- SrCaTiPtO6 [I-4]: SCAN+rVV10 (remark: doubtful: the cell and its end members may not have kept one structure) energy of mixing from Sr2TiPtO6 and Ca2TiPtO6 in the I4/m structure 6.285 meV/atom